Calculated properties

| Compound | Symmetry | System | Theory | Result |
|---|---|---|---|---|
| CoFe₂Ni | No. 10 | -2% uniaxial strain along [010] | DFT (PBEsol) | electronic density of states near the Fermi level (within about 0.2 eV) 1.012 states/eV per atom; ⟨vF⟩ 2.692 10⁵ m/s; spin polarization near the Fermi level -60.03 %; max. atomic spin moment ms 2.530 Bohr magnetons; E_strained − E_unstrained 0.488 meV per atom; uniaxial stress (tension positive) -0.058 GPa |
| Ge4SSe3 | P4/mmm | - | r2SCAN meta-GGA | wavenumber of the lowest-lying optical phonon at the Brillouin zone centre (negative if imaginary) -142.5 cm⁻¹ |
| N₂TaV | No. 174 | +0.75% uniaxial strain along [1-100] | DFT (PBE) | average volume per atom 10.6 A^3/atom |
| NaFe2F6 | P42/mnm | - | PBE+U | unit-cell parameter a 4.896 angstrom; lattice constant c 9.726 angstrom |
| I₂NbS₂ | - | two-dimensional (2D) nanosheet | HSE06@PBE | calculated Eg 2.37 eV |
| PdNi3Ge4 | Pm | - | MACE-MPA-0 (machine-learned potential) | G_Hill 48.27 GPa; polycrystalline Young's modulus (Hill) 127.7 GPa |
| Ba₃O₉Sn₂Zr | No. 164 | - | SevenNet-0+D3(BJ) (machine-learned potential) | G_Hill 86.32 GPa; polycrystalline Young's modulus (Hill) 216.7 GPa; stiffness matrix element C11 261.0 GPa; stiffness matrix element C12 89.48 GPa; stiffness matrix element C13 92.04 GPa; stiffness matrix element C33 258.8 GPa |
| Cd₃SSe₂ | No. 119 | - | SevenNet-0 (machine-learned potential) | wavenumber of the lowest-lying optical phonon at the Brillouin zone centre (negative if imaginary) 41.93 cm⁻¹ |